1. thermal ALD of tungsten on W(110) with WO2Cl2 as the precursor and 1,3-cyclohexadiene as the co-reactant, doses: 10 Pa for 2 s then 100 Pa for 10 s, with 5 s purges, chd: 1,3-cyclohexadiene: a mean-field microkinetic model on rev-vdW-DF2 (worse than guessing on published processes) (remark: this model missed its lab check; saturation is unsure, as dense layers rebuild the surface; no growth of W; that may be false, as this functional puts deposition too far uphill) net W growth per cycle at 100 °C 0.00 atoms/nm², net W growth per cycle at 200 °C 0.00 atoms/nm², net W growth per cycle at 300 °C 0.00 atoms/nm², net W growth per cycle at 400 °C 0.00 atoms/nm²